DFT results

monoclinic K2CoF2Br2 in C2/m, +1% biaxial strain in the (001) plane
functional: optB88-vdW
magnetic moment: 0.43 μB per atom

tetragonal MnZn3Te4 in P-42m, +0.8% biaxial strain in the (110) plane
functional: HSE06 hybrid DFT
magnetic moment: 0.00 μB per atom

tetragonal CoPt8 in I4/mmm
functional: optB86b-vdW
magnetic moment: 0.43 μB per atom

cubic TiCoNiAl in F-43m
functional: PBEsol+SOC
magnetic moment: 0.06 μB per atom

monoclinic AgMnO2 in C2/m, -2% biaxial strain in the (100) plane
functional: optB86b-vdW+SOC
remark: not the ground state
magnetic moment: 1.00 μB per atom

hexagonal PrPdSn in P-62m
functional: DFT (PBEsol)
magnetic moment: 0.72 μB per atom

rhombohedral RbCrF6 in R-3, -3.6% biaxial strain in the (0001) plane, other dimensions held
functional: r2SCAN meta-GGA
magnetic moment: 0.12 μB per atom

cubic ReFe2In in Fm-3m
functional: r2SCAN meta-GGA
magnetic moment: 1.40 μB per atom

tetragonal Mg3Sc4Ir in P4/mmm
functional: PBEsol+SOC
remark: doubtful
magnetic moment: 0.01 μB per atom

monoclinic Co2CuAl3 in C2/m
functional: r2SCAN meta-GGA
magnetic moment: 0.27 μB per atom

tetragonal Co4Ni3Pt3Cu2 in I4/mmm
functional: HSE06 hybrid DFT
magnetic moment: 1.02 μB per atom

orthorhombic MgMn3STe3 in Amm2
functional: PBEsol+SOC
remark: not the ground state
magnetic moment: 1.87 μB per atom

Co3Ge in I4/mmm
functional: DFT-LDA
magnetic moment: 0.40 μB per atom

LaMnCo2 in R-3m
functional: r2SCAN meta-GGA
magnetic moment: 1.50 μB per atom

orthorhombic MnCd3O4 in Pmmm
functional: MS-PBEl
magnetic moment: 0.00 μB per atom

cubic TiCo3B in Pm-3m, on the lattice of ZrCo3B
functional: BEEF-vdW
magnetic moment: 0.00 μB per atom

FeMn3Al4 in P4/mmm
functional: DFT-LDA
magnetic moment: 0.86 μB per atom

TaVTi4Ga2 in I4/mmm
functional: r2SCAN meta-GGA
magnetic moment: 0.07 μB per atom

trigonal MnTeF in P3m1
functional: r²SCAN+rVV10
remark: not the ground state
magnetic moment: 1.48 μB per atom

tetragonal Co2B in I4/mcm, +1.6% biaxial strain in the (001) plane
functional: optB88-vdW
magnetic moment: 0.60 μB per atom
experiment: unstrained Co2B (I4/mcm): saturation moment per atom = 0.507 μB (printed per 3d atom)

tetragonal CoPd2Al3 in P4/mmm
functional: r2SCAN meta-GGA
magnetic moment: 0.11 μB per atom

Fe2C in I4/mcm
functional: AM05
magnetic moment: 1.13 μB per atom
experiment: Fe2C (ε): saturation moment per atom = 1.15 μB

tetragonal SrCr2C2 in I4/mmm
functional: r²SCAN+rVV10
magnetic moment: 0.76 μB per atom

CuNi2Co3 in P4/mmm, on the lattice of PtNi2Co3
functional: OFR2
magnetic moment: 1.13 μB per atom